First-principles data

Formula  Symmetry  Method  Result
GaSc4Te2Se  P2/m, monoclinic  DFT-r2SCAN  Sc 3d orbital occupancy per atom 1.8; band center ε_3d − E_F of occupied Sc states -2.50 eV; Ga 4s orbital occupancy per atom 1.3; band center ε_4s − E_F of occupied Ga states -6.32 eV; Ga 4p orbital occupancy per atom 2.8; band center ε_4p − E_F of occupied Ga states -1.51 eV
Co3Dy2Si5  C2/c, monoclinic  DFT-r2SCAN  Dy 5d orbital occupancy per atom 2.5; band center ε_5d − E_F of occupied Dy states -3.25 eV; Co 3d orbital occupancy per atom 8.0; band center ε_3d − E_F of occupied Co states -2.07 eV; Si 3p orbital occupancy per atom 2.8; band center ε_3p − E_F of occupied Si states -4.03 eV
VPa3Ba4O12  Im-3m, cubic  DFT-r2SCAN  V 3d orbital occupancy per atom 3.4; band center ε_3d − E_F of occupied V states -1.47 eV; O 2p orbital occupancy per atom 4.8; band center ε_2p − E_F of occupied O states -5.53 eV
Os4Al13  C2/m  DFT-r2SCAN  Os 5d orbital occupancy per atom 7.4; band center ε_5d − E_F of occupied Os states -2.93 eV; Al 3p orbital occupancy per atom 2.1; band center ε_3p − E_F of occupied Al states -4.21 eV
Ti5B2P  I4/mcm, tetragonal  DFT-r2SCAN  Ti 3d orbital occupancy per atom 2.9; band center ε_3d − E_F of occupied Ti states -1.61 eV; B 2p orbital occupancy per atom 2.8; band center ε_2p − E_F of occupied B states -2.85 eV; P 3p orbital occupancy per atom 3.9; band center ε_3p − E_F of occupied P states -4.24 eV
CaZrS3O12  R3c, rhombohedral  DFT-r2SCAN  Zr 4d orbital occupancy per atom 1.7; VBM-referenced center of mass of the occupied Zr 4d partial DOS -4.46 eV; S 3p orbital occupancy per atom 1.2; VBM-referenced center of mass of the occupied S 3p partial DOS -6.06 eV; O 2p orbital occupancy per atom 4.9; VBM-referenced center of mass of the occupied O 2p partial DOS -2.81 eV
Rh15RuFe4  P4/mmm, tetragonal  DFT-r2SCAN  Fe 3d orbital occupancy per atom 6.4; band center ε_3d − E_F of occupied Fe states -3.69 eV; Ru 4d orbital occupancy per atom 7.1; band center ε_4d − E_F of occupied Ru states -3.14 eV; Rh 4d orbital occupancy per atom 8.2; band center ε_4d − E_F of occupied Rh states -2.96 eV
AgK2CsS2  Pnnm, orthorhombic  r2SCAN+rVV10  Cs 5p orbital occupancy per atom 6.0; VBM-referenced center of mass of the occupied Cs 5p partial DOS -8.33 eV; K 3p orbital occupancy per atom 6.0; VBM-referenced center of mass of the occupied K 3p partial DOS -13.47 eV; Ag 4d orbital occupancy per atom 9.8; VBM-referenced center of mass of the occupied Ag 4d partial DOS -3.34 eV
La2Mn2C2N  C2/m  DFT-r2SCAN  La 5d orbital occupancy per atom 1.9; band center ε_5d − E_F of occupied La states -3.05 eV; La 4f orbital occupancy per atom 0.2; band center ε_4f − E_F of occupied La states -2.14 eV; Mn 3d orbital occupancy per atom 5.5; band center ε_3d − E_F of occupied Mn states -2.92 eV
InBi3Ba4O12  Im-3m, cubic  DFT-r2SCAN  In 5s orbital occupancy per atom 0.5; band center ε_5s − E_F of occupied In states -6.12 eV; In 5p orbital occupancy per atom 0.7; band center ε_5p − E_F of occupied In states -4.38 eV; O 2p orbital occupancy per atom 5.1; band center ε_2p − E_F of occupied O states -3.37 eV
(H3O)In(HPO3)2  P63mc  r2SCAN+rVV10  P 3p orbital occupancy per atom 1.5; VBM-referenced center of mass of the occupied P 3p partial DOS -5.34 eV; O 2p orbital occupancy per atom 5.0; VBM-referenced center of mass of the occupied O 2p partial DOS -3.32 eV
Heusler CrFe2Si  -  DFT-r2SCAN  Fe 3d orbital occupancy per atom 7.1; VBM-referenced center of mass of the occupied Fe 3d partial DOS -2.24 eV; Cr 3d orbital occupancy per atom 5.1; VBM-referenced center of mass of the occupied Cr 3d partial DOS -2.49 eV; Si 3p orbital occupancy per atom 3.0; VBM-referenced center of mass of the occupied Si 3p partial DOS -4.89 eV
UO2F2 (uranyl difluoride)  R-3m, rhombohedral  r2SCAN+rVV10  F 2p orbital occupancy per atom 5.5; VBM-referenced center of mass of the occupied F 2p partial DOS -3.38 eV
GaAg2Sr  P63/mmc, hexagonal  DFT-r2SCAN  Ag 4d orbital occupancy per atom 9.8; band center ε_4d − E_F of occupied Ag states -5.19 eV; Ga 4s orbital occupancy per atom 1.5; band center ε_4s − E_F of occupied Ga states -6.41 eV; Ga 4p orbital occupancy per atom 3.0; band center ε_4p − E_F of occupied Ga states -2.20 eV
Ga2Ni3Ba  C2/m, monoclinic  DFT-r2SCAN  Ga 4p orbital occupancy per atom 2.6; band center ε_4p − E_F of occupied Ga states -2.82 eV
C15H17ClCuN2O2  P-1, triclinic  r2SCAN+rVV10  C 2p orbital occupancy per atom 2.8; VBM-referenced center of mass of the occupied C 2p partial DOS -5.41 eV; O 2p orbital occupancy per atom 4.6; VBM-referenced center of mass of the occupied O 2p partial DOS -3.99 eV; Cl 3p orbital occupancy per atom 5.7; VBM-referenced center of mass of the occupied Cl 3p partial DOS -1.96 eV